We ran r²SCAN on tetragonal NiCoBaP2 [I-4m2] and found that its bulk modulus is 83 GPa. We ran r²SCAN on tetragonal RuMgScY [P4mm] and found that its bulk modulus is 66 GPa. When orthorhombic Al2Ba [Imma] is calculated with r²SCAN, the bulk modulus is 38 GPa. We ran r²SCAN on tetragonal V2TiHfGe2 [I4mm] and found that its bulk modulus is 141 GPa. We ran r²SCAN+U on monoclinic TiCr2O5 [C2/c] and found that its bulk modulus is 204 GPa. When tetragonal CoFeLaC2 [I-4m2] is calculated with r²SCAN, the bulk modulus is 181 GPa. When Mg4ScS5 [I4/mmm] is calculated with r²SCAN, the bulk modulus is 84 GPa. We ran r²SCAN+rVV10 on In3GaSb4 [I-42m] and found that its bulk modulus is 48 GPa. We ran r²SCAN on orthorhombic Zn3PdSr [Cmcm] and found that its bulk modulus is 63 GPa. When MnNi4Ga [C2/m] is calculated with r²SCAN, the bulk modulus is 183 GPa. When tetragonal Co2Hf2Sc [P4/mbm] is calculated with r²SCAN, the bulk modulus is 119 GPa. We ran r²SCAN on ScTi2Pd9 [P4/mmm] and found that its bulk modulus is 184 GPa. We ran r²SCAN on cubic InPtPdZr [F-43m] and found that its bulk modulus is 165 GPa. We ran r²SCAN+U on langbeinite K2Ni2S3O12 and found that its bulk modulus is 67 GPa. We ran r²SCAN on triclinic IrZr6N [P-1] and found that its bulk modulus is 127 GPa. We ran r²SCAN on face-centered cubic Sm and found that its bulk modulus is 36 GPa. As measured, Sm (trigonal, R-3m) has a bulk modulus of 37.8 GPa. We ran r²SCAN on orthorhombic FeScB4 [Pbam] and found that its bulk modulus is 241 GPa. We ran r²SCAN on tetragonal Ga8FeSc2 [P4/mmm] and found that its bulk modulus is 89 GPa. When triclinic AlPdAg2F6 [P-1] is calculated with r²SCAN, the bulk modulus is 73 GPa. When Sr2CuZnGa2 [Ibam] is calculated with r²SCAN, the bulk modulus is 41 GPa. When monoclinic WCsCl6 [C2/c] is calculated with r²SCAN+U+rVV10, the bulk modulus is 15 GPa. We ran r²SCAN on Y2Zn5Si [Cmcm] and found that its bulk modulus is 90 GPa. When SmPdGa [Pnma] is calculated with r²SCAN, the bulk modulus is 97 GPa. When orthorhombic Fe6Sr4O13 [Iba2] is calculated with r²SCAN+U, the bulk modulus is 126 GPa. When orthorhombic NdPS [Pnma] is calculated with r²SCAN, the bulk modulus is 80 GPa. When Mn(H2SO4)2(HSO4)2 [P21/c] is calculated with r²SCAN+U+rVV10, the bulk modulus is 22 GPa. When cubic SnFeMo [F-43m] is calculated with r²SCAN, the bulk modulus is 188 GPa. We ran r²SCAN+U on orthorhombic V2TaSnO8 [Cmmm] and found that its bulk modulus is 235 GPa. We ran r²SCAN on orthorhombic AuCu5 [Cmmm] and found that its bulk modulus is 161 GPa. We ran r²SCAN on cubic Mn2TaTi [Fm-3m] and found that its bulk modulus is 203 GPa. When UB4O8 [C2/c] is calculated with r²SCAN+U, the bulk modulus is 168 GPa. We ran r²SCAN+rVV10 on monoclinic LiAlN4H8 [P21/c] and found that its bulk modulus is 16 GPa.